Formula, System, Functional, Remark, Result
amorphous Al₂O₃ film surface with an areal OH density of 7.2/nm², "Mo(CO)6 adsorbed on a full inhibitor layer of benzenethiol (bound by PhSH + OH* → C6H5S* + H2O; 2.7 per nm²), less one molecule per cell,, at a gas pressure of 10 Pa, in a 1.11 nm² simulation cell", transition-state theory on rev-vdW-DF2//r2SCAN+rVV10, not checked against measurements; a better pose may have been missed; one patch of a glass that a learned potential made; the slab has a lower form; with estimated vibrations, "base-10 logarithm of the equilibrium fractional coverage of the intact adsorbate at 250 °C, without reactions -8.5"
amorphous Si₃N₄ with 4.3 NH₂ and 4.3 NH per 100 Å² of surface, "iodoethane adsorbed, at a gas pressure of 10 Pa, in a 1.16 nm² simulation cell", transition-state theory on ωB97M-V//r2SCAN+rVV10, not checked against measurements; one patch of a glass that a learned potential made; the slab has a lower form, "base-10 logarithm of the equilibrium fractional coverage of the intact adsorbate at 250 °C, without reactions -7.2"
bare Ru(0001) surface, "(cyclopentadienyl)tris(dimethylamido)hafnium adsorbed on a full inhibitor layer of 1,3-dimethylimidazol-2-ylidene (bound by IMe → C5H7N2* + ½ H2; 3.8 per nm²), at a gas pressure of 10 Pa, in a 1.57 nm² simulation cell", transition-state theory on rev-vdW-DF2//r2SCAN+rVV10, not checked against measurements; with estimated vibrations, "base-10 logarithm of the equilibrium fractional coverage of the intact adsorbate at 250 °C, without reactions -10.4"
"methyl-terminated amorphous SiO₂ with residual OH (2.8 Si-CH₃ and 1.4 OH per nm²), a model of SiOCH", "pentanenitrile adsorbed, at a gas pressure of 10 Pa, in a 1.45 nm² simulation cell", transition-state theory on optB88-vdW//r2SCAN+rVV10, not checked against measurements; one patch of a glass that a learned potential made; the slab may have a lower form, "base-10 logarithm of the equilibrium fractional coverage of the intact adsorbate at 250 °C, without reactions -3.5"
bare W(110) surface, "H2O adsorbed on a full inhibitor layer of acetylacetone (enol) (bound by Hacac → C5H7O2* + ½ H2; 2.7 per nm²), at a gas pressure of 10 Pa, in a 1.48 nm² simulation cell", transition-state theory on r2SCAN+rVV10, this method missed its lab check on layers' densities and losses, "base-10 logarithm of the equilibrium fractional coverage of the intact adsorbate at 250 °C, without reactions -9.0"
"clean, unfunctionalized surface of amorphous HfO₂", "butanethiol adsorbed, at a gas pressure of 10 Pa, in a 1.19 nm² simulation cell", transition-state theory on HSE06-D3(BJ)//r2SCAN+rVV10, not checked against measurements; one patch of a glass that a learned potential made, "base-10 logarithm of the equilibrium fractional coverage of the intact adsorbate at 250 °C, without reactions 0.0"
"TiN(111) capped by 1 ML O in the next-layer N positions, with one in three O bearing H", "HfCl4 adsorbed, at a gas pressure of 10 Pa, in a 0.93 nm² simulation cell", transition-state theory on optB88-vdW//r2SCAN+rVV10, not checked against measurements; includes a surface proton's move, "base-10 logarithm of the equilibrium fractional coverage of the intact adsorbate at 250 °C, without reactions -1.5"
bare Cu(111) surface, "Si2Cl6 adsorbed on a full inhibitor layer of butanethiol (bound by BuSH → C4H9S* + ½ H2; 6.1 per nm²), less one molecule per cell,, at a gas pressure of 10 Pa, in a 1.48 nm² simulation cell", transition-state theory on rev-vdW-DF2//r2SCAN+rVV10, not checked against measurements; with estimated vibrations, "base-10 logarithm of the equilibrium fractional coverage of the intact adsorbate at 400 °C, without reactions -9.9"